Compound; Symmetry; Theory; Formation energy [eV per atom]
ZrH4Si2O4; P-4m2; r2SCAN+D4; -1.72
Ti3C2O2; P-3m1; r2SCAN+rVV10; -1.91